When Mo$_{3}$W (Fm$\bar{3}$m) is calculated with EAM (force field), the alloy formation energy referenced to the Im$\bar{3}$m phases of molybdenum and tungsten is 1.707 meV atom⁻¹.